Na2Rb3SiP3 (Pnma, orthorhombic) by LAK → magnetic moment per atom 0.00 μB per atom
Ru2SiO7 (C2221, orthorhombic) by r²SCAN+rVV10 → magnetic moment per atom 0.00 μB per atom
SrAg2SnO4 (P2/c) by r2SCAN meta-GGA → magnetic moment per atom 0.00 μB per atom
NiLa2Ba2As4 (P21/c, monoclinic) by r2SCAN meta-GGA (remark: the magnetic order is undecided) → magnetic moment per atom 0.03 μB per atom
AlZn3As3 (Cm, monoclinic) by r²SCAN+rVV10 → magnetic moment per atom 0.00 μB per atom
Sc7Si3 (Pnma, orthorhombic) by r2SCAN meta-GGA (remark: the magnetic order is undecided) → magnetic moment per atom 0.07 μB per atom
Mo2Ti2C3 (C2/m, monoclinic) by r2SCAN meta-GGA → magnetic moment per atom 0.00 μB per atom
Y4Ge (P-421c) by r2SCAN meta-GGA → magnetic moment per atom 0.40 μB per atom
CuCo2Ge3 (Cmmm, orthorhombic) by r2SCAN meta-GGA → magnetic moment per atom 0.00 μB per atom
GaLuO (P4/nmm, tetragonal) by r2SCAN meta-GGA → magnetic moment per atom 0.00 μB per atom
Zn2HfMg (R-3m, rhombohedral) by r2SCAN meta-GGA (remark: the magnetic order is undecided) → magnetic moment per atom 0.00 μB per atom
K2P (R-3m, rhombohedral) by r²SCAN+rVV10 → magnetic moment per atom 0.00 μB per atom
orthorhombic W3Al2O12 by r²SCAN+U → magnetic moment per atom 0.00 μB per atom
SnCuTi2 (Cmcm, orthorhombic) by r2SCAN meta-GGA → magnetic moment per atom 0.00 μB per atom
Be2TeSe (I-42d, tetragonal) by r²SCAN+rVV10 → magnetic moment per atom 0.00 μB per atom
VSnO3F (C2/c, monoclinic) by r²SCAN+rVV10 → magnetic moment per atom 0.00 μB per atom